TlTcO4 (space group Pnma)
functional: r²SCAN+rVV10
cell volume per atom: 16.6 Å³/atom

rhombohedral GeSb2Se3S (space group R3m, No. 160)
functional: r²SCAN+rVV10
cell volume per atom: 25.0 Å³/atom

Sc2IrIn (space group Fm-3m)
functional: PBE
cell volume per atom: 19.4 Å³/atom

trigonal Mg3Sb (space group P-3m1, No. 164), spin-unpolarized
functional: r²SCAN
cell volume per atom: 25.4 Å³/atom

monoclinic Tc5ZnGa3Si6 (space group C2, No. 5)
functional: r²SCAN
cell volume per atom: 13.3 Å³/atom

orthorhombic Fe4ZnB4 (space group Immm, No. 71)
functional: r²SCAN
cell volume per atom: 8.7 Å³/atom

cubic CaTi2Al20 (space group Fd-3m, No. 227)
functional: r²SCAN
cell volume per atom: 16.9 Å³/atom

triclinic WSe2O7 (space group P1, No. 1)
functional: r²SCAN+rVV10
cell volume per atom: 14.0 Å³/atom